Relaxed structures from a DFT study of N on O's site near the interface of amorphous HfO2 on amorphous InGa3Zn2O8

They can include metastable forms and reference structures, such as a clean host or a free molecule. Learned potentials proposed many of the starting structures, and made any amorphous part.

A periodic cell (Ga60Hf80In20NO319Zn40, charge -1), relaxed in HSE06:
520
Lattice="11 11 0 -11 11 0 0 0 25.96" pbc="T T T"
O -4.758 8.401 0.001
O 6.294 8.373 0.02
Ga 0.851 4.843 0.155
Ga 0.852 15.856 0.196
O 0.635 1.356 0.402
O 0.597 12.306 0.369
Ga 1.8 9.345 0.566
Ga -9.208 9.363 0.591
O -6.702 11.002 0.648
O 4.52 5.743 0.73
O 4.313 10.963 0.655
O 0.463 8.102 0.843
O 4.469 16.744 0.757
O 0.538 19.037 0.804
O -0.73 5.839 0.921
O 3.437 8.447 0.897
O -7.565 8.472 0.932
Zn -6.233 12.901 0.991
Zn 4.775 12.874 0.968
O -0.736 16.848 0.965
In -1.251 2.45 1.105
In -1.267 13.419 1.1
O -3.289 9.953 1.279
O 7.709 9.969 1.304
O 1.808 5.51 1.639
O -3.86 5.833 1.682
Zn -3.935 7.962 1.749
Zn -3.721 11.836 1.682
Zn 7.295 11.862 1.701
O 1.811 16.492 1.703
O -3.808 16.84 1.743
Zn 7.083 7.959 1.802
In -1.223 9.795 1.81
In 9.758 9.838 1.859
O -10.039 10.378 1.946
O 1.056 10.363 1.961
Ga -6.527 9.767 2.075
Ga 4.498 9.756 2.091
Ga 1.383 12.253 2.123
O 3.134 12.975 2.135
O -7.866 13.057 2.142
O 6.227 13.601 2.133
Zn -5.282 15.561 2.146
Zn 5.668 15.552 2.09
Ga 0.503 6.77 2.245
Ga -9.604 12.3 2.154
O -4.763 13.608 2.169
O -2.006 7.766 2.31
Ga 0.506 17.781 2.28
O 0.57 3.035 2.41
In 3.462 6.753 2.43
O 0.579 13.991 2.36
O -1.963 18.783 2.37
O -2.078 3.767 2.549
Ga -2.151 5.653 2.511
O -1.662 11.839 2.491
O 9.316 11.899 2.492
O -2.043 14.728 2.59
Zn 2.566 14.783 2.636
Ga -2.084 16.624 2.564
In 3.438 17.721 2.557
Zn 2.586 3.845 2.721
O 5.216 8.073 2.849
O -5.797 8.04 2.862
O -5.237 11.027 2.943
O 5.782 11.037 2.975
O 1.729 7.84 3.115
O 1.703 18.918 3.108
O 4.2 4.92 3.374
O -7.719 10.26 3.379
O 4.151 15.781 3.361
O -0.462 5.85 3.548
O 3.344 10.161 3.477
Zn 4.087 12 3.646
Zn 7.582 13.888 3.613
O -0.349 16.746 3.568
Ga 1.514 9.641 3.748
Ga -9.513 9.708 3.738
Zn -6.942 12.048 3.67
Zn -3.387 13.834 3.656
Ga 0.09 4.099 3.875
O -0.679 9.609 3.931
Ga 0.075 14.977 3.865
O -0.768 20.681 3.987
O -9.828 11.771 4.102
O 1.158 11.773 4.109
O -2.914 6.118 4.258
O -2.758 17.067 4.335
Ga -4.237 10.685 4.42
O 1.819 4.381 4.534
In -1.866 7.918 4.479
Ga 6.743 10.675 4.477
In -0.936 11.732 4.546
In 10.091 11.816 4.539
In -1.98 19.004 4.529
O -3.794 8.939 4.623
Ga -5.373 7.93 4.665
Ga 5.398 7.904 4.711
O 7.065 8.904 4.671
O 1.818 14.832 4.665
O 3.048 17.545 4.84
O 3.489 6.934 4.88
O -3.016 12.016 4.933
O -0.803 2.993 5.035
O 8.022 11.983 4.958
O 6.593 14.644 5.02
O -7.348 13.145 5.133
O -0.847 13.921 5.052
O -4.377 14.635 5.057
Ga 3.395 5.088 5.151
O 3.839 13.044 5.173
Ga 3.35 15.795 5.161
Ga -3.827 5.254 5.561
O 1.553 9.246 5.579
Ga -3.767 16.24 5.583
O 1.551 20.275 5.565
O 5.924 6.495 5.724
O -5.145 6.522 5.782
O -6.679 8.7 5.775
In 1.968 12.675 5.842
O -5.178 11.231 5.893
O 5.884 11.255 5.988
Zn -5.938 14.018 6.043
Ga 2.624 18.871 5.965
Ga 2.744 8.033 6.137
In -9.001 12.247 6.057
Zn 5.193 13.911 6.163
O 4.538 8.749 6.329
O -1.287 7.87 6.465
O -1.296 18.915 6.482
O -0.216 0.318 6.562
O -0.467 11.239 6.578
Zn -0.01 9.32 6.72
Zn 0.013 20.327 6.727
Ga -0.561 3.39 6.807
O 4.033 4.594 6.82
Ga -6.357 10.178 6.827
Ga -3.674 12.111 6.758
Ga 7.479 12.083 6.792
Ga -0.699 14.399 6.82
O 4.054 15.424 6.833
Ga 4.684 10.448 7.094
O -2.973 5.077 7.188
O 1.037 2.629 7.315
O -0.417 5.13 7.313
O 2.992 11.164 7.289
O 0.897 13.582 7.347
O -0.501 16.147 7.252
O -3.099 16.167 7.322
Zn 5.633 7.306 7.406
Zn -5.338 7.413 7.468
N -7.761 11.215 7.472
O -4.863 13.291 7.546
O -1.89 2.302 7.605
Ga -1.828 6.532 7.628
O -2.077 13.342 7.575
O 6.364 13.32 7.587
Ga -1.915 17.605 7.629
O 2.041 7.417 7.707
O 2.022 18.433 7.665
O 8.321 10.755 7.819
O -2.925 10.832 7.934
O -5.231 9.308 7.961
O 7.381 7.667 8.236
Ga 9.952 11.623 8.225
Ga -1.252 11.665 8.197
Zn 0.873 16.923 8.249
Zn 0.945 5.886 8.331
O -3.446 7.389 8.355
Zn -6.403 12.436 8.451
O 5.756 10.435 8.586
In -3.282 3.611 8.688
O 0.438 9.801 8.653
In -3.517 14.554 8.735
Ga 4.219 15.671 8.746
O 0.444 20.88 8.69
Ga 4.121 4.771 8.755
Ga -3.52 9.236 8.77
Ga 2.183 10.458 8.798
O -6.473 6.621 8.878
O 4.523 6.768 8.88
Ga 7.429 9.434 8.854
Ga -8.715 10.433 8.89
Zn 1.739 13.675 9.01
Zn 1.616 2.664 9.087
O -7.404 13.99 9.136
O -0.73 6.87 9.235
Zn 5.486 12.558 9.187
O 3.739 13.895 9.151
O -0.828 17.899 9.195
Ga 2.843 7.483 9.435
Ga 2.823 18.385 9.397
O 3.435 9.283 9.494
O -5.11 15.706 9.529
O 2.402 5.516 9.634
O 6.018 15.613 9.559
O 2.316 16.479 9.565
O -7.614 9.149 9.683
Ga -0.236 8.683 9.994
O -9.012 11.844 10.046
O 1.928 11.823 9.966
O -1.162 12.01 10.019
Ga -0.264 19.73 10.006
O -2.018 9.273 10.078
O 8.953 9.335 10.129
O 9.932 11.995 10.061
O 7.194 13.066 10.111
In -4.646 6.617 10.168
In 6.303 6.677 10.166
O -6.172 11.579 10.208
O -3.95 13.141 10.204
O -4.555 8.877 10.414
O -2.154 4.202 10.464
O 6.414 8.881 10.471
O -2.173 15.176 10.46
O 1.386 7.878 10.618
Ga 4.836 9.931 10.629
O 1.284 18.803 10.59
O 0.936 3.276 10.736
Ga -1.447 5.903 10.701
Ga -6.151 9.823 10.665
Ga -1.472 16.876 10.664
O 4.824 11.747 10.774
O 1.105 14.186 10.759
Ga 8.33 11.95 11.015
Ga -2.786 11.993 10.972
Zn 0.434 11.455 11.09
In -7.416 12.961 11.098
O -2.861 6.875 11.223
Zn -10.478 11.496 11.18
In 3.303 13.043 11.181
O -2.877 17.88 11.156
Ga 1.822 4.817 11.424
Ga 1.824 15.861 11.366
Ga -3.035 8.842 11.636
Zn 7.251 14.491 11.576
O 3.513 3.975 11.704
O -0.03 5.445 11.747
Ga 7.944 8.83 11.664
Zn -3.723 14.494 11.652
O 3.52 15.077 11.671
O -0.047 16.353 11.69
O 0.095 9.621 11.839
O -5.88 6.72 11.865
O 5.098 6.667 11.862
O 0.119 20.642 11.852
In -0.713 14.149 12.022
In -0.716 3.166 12.074
O -3.319 10.712 12.172
O 7.704 10.715 12.216
O 4.476 9.372 12.332
O -6.333 9.54 12.431
Ga 4.714 5.052 12.504
Ga 1.168 8.083 12.498
O -2.592 13.083 12.534
O 8.416 13.116 12.507
Ga 4.733 16.094 12.505
Ga 1.134 19.057 12.473
O 2.123 6.374 12.833
O 0.063 12.309 12.82
O 2.099 17.348 12.801
O 0.134 1.336 12.902
O 2.901 12.024 12.943
O -7.969 12.068 12.88
O -4.833 15.075 13.016
O 6.204 15.118 12.982
Zn -5.269 8.096 13.194
Zn 5.675 8.081 13.155
O 1.325 3.831 13.323
O -3.376 8.326 13.348
O 7.581 8.275 13.348
O 1.283 14.762 13.352
O -0.398 18.449 13.421
O -0.363 7.503 13.485
Zn -0.579 10.434 13.457
Zn 10.426 10.436 13.47
Zn -7.539 10.26 13.634
Zn 3.48 10.26 13.611
O -1.264 4.23 13.825
O -1.304 15.213 13.789
Hf 0.247 5.594 13.883
Hf 0.236 16.544 13.852
Hf 1.773 2.091 14.039
O 2.166 19.647 14.009
O 2.144 8.66 14.061
Hf -3.533 11.791 14.071
Hf 7.461 11.817 14.099
Hf 1.625 13 14.089
O 4.269 5.268 14.344
O 4.286 16.266 14.348
Zn -2.045 7.599 14.515
Zn -2.071 18.536 14.502
Hf 3.19 6.951 14.696
O -2.05 10.667 14.726
O 8.944 10.694 14.733
O -5.19 12.991 14.732
O 5.796 13.044 14.738
Hf 3.184 17.943 14.686
O -6.062 7.943 14.959
O 4.934 7.966 14.951
O -10.543 10.614 15.106
O 0.505 10.719 15.081
Hf -5.392 14.968 15.074
Hf 5.689 15.024 15.058
O -4.851 10.591 15.293
O 6.143 10.628 15.274
O -2.452 13.118 15.33
O 8.584 13.143 15.329
O 1.651 16.721 15.339
O 1.669 5.714 15.366
O 3.306 10.626 15.515
O -7.748 10.672 15.512
O 3.111 13.518 15.496
O -7.759 13.602 15.465
O -3.711 5.047 15.619
O -0.918 5.962 15.645
O -3.763 16.005 15.592
O -0.948 16.945 15.601
O 0.662 2.043 15.739
Hf -1.883 4.123 15.803
O 0.522 13.099 15.789
Hf -1.935 15.107 15.765
O -3.01 7.907 16.149
Hf -1.021 11.829 16.111
Hf 10.035 11.836 16.089
Hf -6.321 11.947 16.124
Hf 4.628 12 16.106
O -3.033 18.907 16.135
Hf -9.401 9.426 16.174
Hf 1.603 9.446 16.151
Hf -4.817 8.832 16.435
Hf 6.172 8.856 16.422
O 2.74 7.683 16.604
O 2.755 18.68 16.59
O 0.025 8.105 16.746
O 0.012 19.077 16.738
O -0.024 4.043 16.999
O -0.059 15.08 17.009
Hf 1.91 2.978 17.142
Hf 0.681 6.184 17.079
O -5.602 14.939 17.084
O 5.403 14.934 17.059
Hf 0.645 17.156 17.051
Hf 1.852 13.968 17.158
O 5.492 7.165 17.539
O -0.931 10.372 17.527
O 10.083 10.367 17.5
O -5.492 7.16 17.567
O -4.997 12.191 17.634
O 5.946 12.181 17.627
O -2.538 4.246 17.727
O -2.56 15.268 17.701
Hf -1.862 19.477 17.735
Hf -4.15 5.575 17.831
Hf -1.853 8.471 17.761
Hf -4.173 16.588 17.811
O -1.402 1.802 17.877
O -3.525 9.635 17.943
O -6.07 9.704 17.884
O 4.949 9.678 17.935
O 7.481 9.664 17.916
O -8.844 10.072 17.914
O 2.167 10.097 17.891
O -7.459 12.823 17.856
O -1.452 12.825 17.887
O 3.497 12.85 17.885
O 2.178 4.819 18.007
O 2.153 15.821 17.992
Hf -7.301 8.061 18.441
Hf 3.696 8.054 18.44
O 1.127 1.808 18.577
O 1.057 12.775 18.586
O -2.752 6.807 18.685
O -2.762 17.828 18.67
Hf -5.702 13.807 18.829
Hf 5.272 13.803 18.819
Hf -0.899 3.608 18.887
O -0.234 5.717 18.901
Hf -0.943 14.64 18.877
O -0.247 16.75 18.895
O 1.669 7.49 18.999
O 1.68 18.512 19.002
Hf -4.574 10.913 19.227
Hf 6.393 10.899 19.22
Hf -0.916 11.425 19.262
Hf 10.056 11.372 19.259
Hf -8.311 11.49 19.308
Hf 2.661 11.484 19.323
O -4.907 15.733 19.45
O 6.118 15.698 19.461
O -0.864 19.432 19.545
O -0.861 8.381 19.563
O 3.847 6.417 19.667
O 3.842 17.399 19.652
O -4.066 13.075 19.825
O 6.908 13.058 19.806
Hf 1.789 5.599 19.924
Hf 1.778 16.621 19.907
O -6.356 11.919 19.983
O 4.612 11.916 19.994
O -7.71 9.394 20.097
O 3.264 9.391 20.095
O -2.624 10.789 20.119
O 8.345 10.781 20.122
O 0.78 10.748 20.163
O -10.218 10.777 20.167
O -2.14 15.514 20.248
O 0.75 3.877 20.336
O -2.105 4.479 20.279
O 0.724 14.903 20.318
O -1.095 2.041 20.435
Hf -1.538 6.466 20.448
O -6.811 14.42 20.44
O 4.181 14.425 20.44
Hf -1.544 17.492 20.43
Hf 0.966 8.742 20.516
O -1.135 13.082 20.469
Hf 0.972 19.761 20.506
O -4.851 9.729 20.927
O 6.134 9.735 20.951
O -8.61 12.56 21.142
O 2.342 12.598 21.145
Hf 4.743 5.304 21.187
Hf 4.716 16.308 21.196
O 0.411 6.756 21.273
O -2.935 7.662 21.329
Hf -3.377 14.261 21.291
Hf 7.563 14.278 21.26
O 0.406 17.788 21.258
O -2.944 18.676 21.32
Hf 0.585 2.245 21.511
Hf 0.551 13.317 21.544
O 2.667 5.584 21.749
O 2.646 16.594 21.739
Hf -2.889 9.608 21.799
Hf 8.098 9.615 21.813
Hf -6.621 9.041 21.878
Hf 4.366 9.034 21.87
O -0.721 9.455 21.934
O -0.743 20.479 21.927
O -4.389 4.909 22.001
O -5.723 7.17 22.005
O 5.292 7.169 22.013
Hf -6.777 12.993 22.012
Hf 4.188 12.995 22.008
O -4.363 15.896 21.993
O 2.279 8.421 22.149
O 2.276 19.435 22.146
O -1.888 5.707 22.503
O -6.742 10.954 22.538
O 4.209 10.953 22.529
O -4.766 13.144 22.512
O 6.199 13.151 22.505
O -1.867 16.701 22.457
O -2.325 2.786 22.889
O -6.757 14.957 22.907
O 4.204 14.961 22.907
Hf -3.761 17.662 22.944
Hf -3.788 6.681 22.957
O -2.303 13.822 22.952
O 0.479 3.427 23.114
Hf 1.631 6.751 23.076
O 0.463 14.482 23.147
Hf 1.62 17.764 23.071
O 0.433 0.911 23.236
O 0.421 11.937 23.241
O -3.863 8.725 23.448
O 7.205 8.688 23.497
O -2.327 10.732 23.478
O 8.662 10.743 23.497
Hf -0.332 10.143 23.739
Hf -0.351 21.14 23.739
Hf -1.324 4.313 23.812
Hf -1.362 15.395 23.892
O 0.341 8.196 23.975
O -6.754 8.906 24.027
O 4.284 8.917 24.016
O -7.831 12.694 24.02
O 3.152 12.703 24.039
O 0.31 19.197 23.954
O 3.102 6.356 24.411
Hf -3.902 13.208 24.413
Hf 7.095 13.209 24.391
O 3.083 17.351 24.407
O 0.288 5.776 24.483
O -5.243 5.963 24.479
O 5.794 5.961 24.469
O 0.306 16.792 24.522
Hf -7.078 10.843 24.571
Hf 3.916 10.851 24.563
Hf 1.276 2.155 24.671
O -4.908 11.312 24.697
O 6.081 11.312 24.686
Hf 1.25 13.182 24.677
O -2.512 17.546 24.725
Hf 4.137 4.481 24.785
O -2.591 6.709 24.755
Hf 4.124 15.483 24.788
O -2.976 3.964 24.98
O -9.08 10.301 24.991
O 1.931 10.279 24.971
Hf -3.51 9.927 25.119
Hf 7.492 9.943 25.145
O -2.991 14.941 25.058
O 2.316 3.822 25.442
Hf -0.824 7.348 25.381
Hf -6.412 7.446 25.397
Hf 4.638 7.45 25.357
O -5.585 14.007 25.409
O 5.418 14.012 25.399
Hf -0.812 18.36 25.401
O -0.339 3.485 25.512
O -1.398 9.418 25.484
O -0.339 14.501 25.545
O 2.315 14.821 25.493
O -1.405 20.402 25.507
Zn -3.791 5.493 25.78
Zn -3.801 16.494 25.831
O -2.781 12.321 25.897
O 8.214 12.333 25.884
